Crystal  Case  Method  Remark  Result
amorphous indium gallium zinc oxide (In:Ga:Zn = 1:3:2 in atomic ratio) with interstitial hydrogen  S8 (168-atom structural model)  DD-PBE0 + transition-state theory with r2SCAN prefactors  a learned potential made the glass; the activation energy is too high, to judge by measurements  lg(D_0 / cm² s⁻¹), charge state +1, Arrhenius fit over 100–400 °C -1.4
isolated Cl adatom on Al(110)  -  GGA-PBEsol  not checked against measurements  adsorption energy relative to the free atom (negative = bound) -4.035 eV